rev-vdW-DF2 predicts that hexafluorobutadiene adsorbed on bare CoSi2(111), ending in a Si-Co-Si trilayer (coverage 0.91 per nm², intact) (remark: not checked against measurements; at best metastable, as a reacted form is lower in r2SCAN+rVV10) has a binding energy to the surface (negative if bound) of -1.44 eV.
CCSD(T)-corrected RPA+rSE//r2SCAN+rVV10 gives aniline adsorbed on amorphous Si3N4 with 4.3 NH2 and 4.3 NH per nm² (coverage 0.86 per nm², intact) (remark: not checked against measurements; one small patch, and a learned potential made the glass; the surface is metastable, as it has a lower form) a binding energy to the surface (negative if bound) of -0.80 eV.
RPA@PBEsol//r2SCAN+rVV10 gives HCl adsorbed on α-cristobalite SiO2(101) with 4.9 Si-CH3 per nm² (coverage 0.61 per nm², intact) (remark: not checked against measurements) a binding energy to the surface (negative if bound) of -0.21 eV.
rev-vdW-DF2//r2SCAN+rVV10 predicts that W(CO)6 adsorbed on Si(100)-(2×1), with one H on each dimer atom (coverage 0.85 per nm², intact) (remark: not checked against measurements) has a binding energy to the surface (negative if bound) of -0.37 eV.
optB88-vdW//rev-vdW-DF2 predicts that ZnF2/Rh(111) (remark: the same calculation in rev-vdW-DF2 missed its lab check; some starts fell apart, so it may be short-lived) has a ΔE_ads (negative for stable adsorption) of -1.36 eV and a formation energy, ΔE_form, using solid Zn, HF gas and H2 gas as references of -1.05 eV.
RPBE-D3//r2SCAN+rVV10 gives tricarbonyl(2,3-dimethylbutadiene)ruthenium adsorbed on hydroxylated α-Al2O3(0001), with 15.3 bridging OH per nm² (coverage 0.73 per nm², intact) (remark: not checked against measurements) a binding energy to the surface (negative if bound) of -0.77 eV.
r2SCAN+rVV10//rev-vdW-DF2 predicts that CH4 adsorbed on Co(0001) (remark: the same calculation in rev-vdW-DF2 missed its lab check) has a ΔE_ads (negative for stable adsorption) of -0.16 eV.
rev-vdW-DF2 gives IrF5/Ir(111) (remark: this method missed its lab check) a ΔE_ads (negative for stable adsorption) of -3.65 eV and a formation energy, ΔE_form, using solid Ir, HF gas and H2 gas as references of 2.67 eV.